Computed values

Formula & Space group & System & Method & Remark & Result \\
\hline
H-covered Si(001)-2×1, strained by +1.5% in its plane & - & reaction H* + H* → H2(g) (recombinative desorption; both atoms leave one Si atom) with both atoms from the first of two neighbouring top atoms that aren't dimerised (SiH-H and SiH-H), 2.44 nm² cell & ωB97M-V//r2SCAN+rVV10 & r2SCAN+rVV10 missed its lab check on barriers & forward reaction barrier, Ea,fwd 2.01 eV; Ea,rev (from adsorbed products) -0.03 eV \\
orthorhombic YReB4 & Pbam & crystal structure from r2SCAN, cell edges c, a, b in order of increasing length & r2SCAN + spin-orbit coupling & - & average Fermi velocity 3.26 ×10⁵ m/s \\
tetragonal La3Ta2N6 & I4/mmm & r2SCAN-relaxed structure & HSE06 + Boltzmann transport with a constant mean free path & the same calculation in r2SCAN missed its lab check; so anisotropic that a polycrystal's value can lie far from the mean; numerically unsure, as it hardly conducts in one direction & Hall carrier concentration nH at 295 K (from the magnitude of the mean RH) 0.654 ×10²² cm⁻³ \\
F on O's site in amorphous InGaZnO4 (cooled at 3 K/ps) & - & charge -1, as a fluoride ion, with two electrons trapped near it, with F bonded to Zn at 2.07 Å, Ga at 2.20 Å, In at 2.44 Å & DFT (r2SCAN) & a learned potential made the glass; the ion has left its site, so it's more like an interstitial near a neutral vacancy & highest harmonic frequency from a partial Hessian of the defect atoms only 309 cm⁻¹; Bader charge on that F atom -0.83 e \\
amorphous oxide with a metal composition of In:Ga:Zn = 10:1:1 & - & O atom (neighbours In at 2.08 Å (which has 6 O), In at 2.12 Å (5 O), In at 2.17 Å (5 O)), pristine structure from quench run 4 & HSE06 ΔSCF on r2SCAN geometries & not checked against measurements; a learned potential made the glass & O 1s chemical shift in binding energy, referenced to the average of all O sites in the defect-free film -0.51 eV \\
amorphous In-Ga-O with In:Ga = 1:1 & - & O atom (bonded to 1 In and 2 Ga; 3.39 Å from the defect) at an O vacancy holding two H (charge +2; as one H on metal and a hydroxyl; the missing O was bonded to 1 In and 2 Ga; nearest metals Ga at 1.6 Å, In at 2.1 Å, Ga at 2.7 Å, Ga at 3.0 Å and In at 3.2 Å) & DFT (r2SCAN) & not checked against measurements; a learned potential made the glass; without the cell's charged background, about 0.2 eV higher per unit of positive charge; with the core hole its sign may differ & initial-state O 1s core-level binding energy shift relative to the O average in the defect-free film 0.20 eV; ΔEB(O 1s, initial state) with respect to the same site in the defect-free cell 0.27 eV \\
gas-phase reaction [BeMe2]2 → 2 BeMe2 & - & - & ωB97M-V//PBE0-D3(BJ) & not checked against measurements & ΔH_diss(298 K) 64.6 kJ mol⁻¹; ΔG (298 K, 1 bar) 18 kJ mol⁻¹; ΔG (500 K, 1 bar) -13 kJ mol⁻¹; ΔG (700 K, 1 bar) -44 kJ mol⁻¹ \\
bare RuAl (110) substrate & - & Si atom (in C2H6Si; bonded to 2 C, and to 2 Ru of the surface) of reacted SiMe3Cl (split into C2H6Si (on Ru), CH3 (on Ru) and Cl (on Al and Ru)), areal coverage of 1.00 per square nanometer & PBEsol ΔSCF on r2SCAN+rVV10 geometries & not checked against measurements; other products may be lower & Si 2p3/2 core-level shift (CLS) referenced to Si with 3 C and one Cl as neighbors in the free chlorotrimethylsilane molecule, with the adsorbate-free substrate's work function added -2.85 eV \\
methylated amorphous SiO2 (a model of SiOCH), with 2.8 Si-CH3 and 1.4 OH per nm² & - & reaction O-[C4H12NSi]* + RuCp2 → O-Ru(C5H5)* + [C4H12NSi]C5H5 (RuCp2 = bis(cyclopentadienyl)ruthenium) at a full inhibitor layer of bis(dimethylamino)dimethylsilane (bound by SiMe2(NMe2)2 + H* → SiC4H12N* + C2H7N; 0.7 per nm²), 1.45 nm² cell & ωB97M-V//r2SCAN+rVV10 & not checked against measurements; a higher saddle may lie on the way; one patch of a glass that a learned potential made; the slab may have a lower form & transition-state energy relative to the separated reactants 3.12 eV; transition-state energy relative to the adsorbed state 3.81 eV \\
amorphous ZrSiO4 & - & reaction Si-O + H2O → Si-OH + H-O of one molecule with one Si-O bond, at one 1.62 Å bond picked for a low product, with the attacked Si bonded to 4 O, and the leaving O to 1 Si and 2 Zr at angles of 90° and 171° to the bond, at the transition state & r2SCAN+rVV10 & a learned potential made the glass; other bonds change too; the attacked bond doesn't fully break; a higher saddle may lie on the way & imaginary-mode wavenumber with the rest of the host held rigid 403 cm⁻¹; leaving-group distance d(Si–O_lg) at the attacked Si 1.66 Å; Si···O separation of the attacked centre and the guest molecule's O 2.96 Å; r(O_mol···H_transferred) 1.58 Å; distance d(O–H) between the leaving and transferred atoms 1.01 Å \\
amorphous oxide with a metal composition of In:Ga:Zn = 1:2:1 & - & H on metal at an O vacancy holding two H (charge +2) & HSE06 on r2SCAN geometries & such values missed their lab check, which had only other elements; a learned potential made the glass; some sites include a lasting rearrangement of the glass & mean magnitude of the ²H quadrupolar coupling constant C_Q over 4 sites 0.058 MHz; lower end of the range of ²H C_Q magnitudes at 4 sites 0.047 MHz; upper end of the range of ²H C_Q magnitudes at 4 sites 0.079 MHz; standard deviation (1σ) of the magnitude of the ²H quadrupolar coupling constant C_Q over 4 sites 0.015 MHz \\
reaction Mo(CH3C(CH2)(CH3)N)* → Mo* + CH3C(CH2)(CH3)N* on Mo/N-terminated β-Mo2N(001) & - & - & r2SCAN+rVV10//rev-vdW-DF2 & this method puts whole depositions too far uphill & reaction energy with each species adsorbed separately 0.43 eV \\
clean C54-TiSi2(001) surface & - & reaction Hf(OtBu)4 → C16H35HfO4* + H* (by C-H scission; Hf(OtBu)4 = tetrakis(tert-butoxo)hafnium), lateral cell area: 1.57 nm² & optB88-vdW//r2SCAN+rVV10 & r2SCAN+rVV10 missed its lab check on barriers; the slab has a lower form & transition-state energy relative to the adsorbed state 0.91 eV; transition-state energy relative to the separated reactants -2.63 eV \\
4H-carborundum & P6_3mc & Rh at the Si position, polytype: 4H, site: Si (hexagonal), charge: +1 e & HSE06 (partly with r2SCAN force constants) + T-matrix & not checked against measurements; the defect's scattering is probably a little low; a weak resonance can come from the cell's size; from a small supercell, whose images affect the defect strongly & phonon frequency at the scattering resonance 4.6 THz \\
the gas-phase reaction Co(CF3)(CO)4 → Co(CF3)(CO)3 + CO & - & - & CCSD(T)//PBE0-D3(BJ) & a ground state's spin is unsure; a large T1 diagnostic & bond dissociation enthalpy (BDE) at 298 K 138.6 kJ mol⁻¹ \\
HCl* dissociation into Cl* and H* on N-precovered, Si-terminated tetragonal MoSi2(112) (9.7 N/nm²) & - & simulation cell of 1.24 nm² in the surface plane & harmonic transition-state theory on r2SCAN+rVV10//rev-vdW-DF2 & the same calculation in rev-vdW-DF2 missed its lab check on clean surfaces' barriers; the layer has a lower arrangement that the search missed; the barrier may be too high, as the path starts above the reactants' lowest state; the surface itself rearranges; may include a further rebuilding of the surface & log10 γ (reaction probability per gas-phase collision with the surface, no blocking by the layer, 300 °C) -3.3 \\